Calculated properties

Formula; Symmetry; Case; Method; Remark; Result
SrCa2Pd2; P4/mbm; (100) surface, 7.9 Å film; PBEsol; -; work function Φ 2.46 eV
TiAu2Cu; P4/mmm; (110) surface, 4.2 Å film; r2SCAN; doubtful; net spin moment 0.29 μB per atom
YbRu2Ge2; I4/mmm; neutral Ge-on-Ru antisite, 25-atom cell, from the pure elements; PET-OMat-S (machine-learned potential); -; formation enthalpy 1.92 eV
In2 O1 Sc4; I4/mmm, No. 139; -; SevenNet-0 (machine-learned potential); doubtful: it relaxed to a cell whose proportions differ from the given one's by over 8%; E_form -1.16 eV atom⁻¹